Calculated properties

PBEsol ΔSCF on r²SCAN+rVV10 geometries run on p(2×2)-O/Ir(111) (0.25 ML, fcc hollow), surface Ir atom (bonded to 9 Ir, and to Cl of the adsorbate; 1.2 Å below the adsorbate-free surface's top heavy atom; one of 2 alike) beside intact adsorbed SiHCl3, adsorbate coverage of 0.98 per nm² (remark: its lab check passed, but had no case like this; partly dissociated, with a bond stretched by over 18%; at best metastable, as a reacted form is lower) finished: core-level Ir 4f7/2 binding energy (from the Fermi level, calibrated to one measured line) = 60.50 eV, core-level Ir 4f7/2 binding-energy shift (relative to the substrate's own line) = -0.31 eV